formula	case	theory	remark	shortest B-Mo distance (adsorbate B, surface Mo) [angstrom]	shortest H-Mo distance (adsorbate H, surface Mo) [angstrom]	d_max(B-H) within the adsorbate [angstrom]
BH3 on acac-precovered Mo(110) (2.3 acac/nm²)	1.75 nm² cell, acac: acetylacetonate	rev-vdW-DF2	the layer has a lower arrangement that the search missed	2.27	1.97	1.29